Computed values

| Formula | Symmetry | System | Method | Remark | Result |
|---|---|---|---|---|---|
| Pd3TaTeSe7 | Pm | -2.4% uniaxial strain parallel to [001] | r2SCAN+D3(BJ) | - | DOS within ~0.4 eV of EF 0.404 states/eV per atom |
| TiCu2Al4 | R-3m | with the lattice vectors of TiPt2Al4 | PBEsol+DMFT | - | max. long-lived d moment (PM state) 0.250 μ_B; maximum instantaneous local moment of a d shell 1.723 μ_B; quasiparticle mass enhancement 1.162 |
| Ni2In-type MnNiSi | - | pressure: 3 GPa | MACE-MPA-0 (machine-learned potential) | - | cell volume per atom 11.3 Å^3/atom |
| ordered Hf0.75Ti0.25Fe2 | R3m | -0.75% (10-10) biaxial strain | r2SCAN | doubtful | computed Eg 0.00 eV |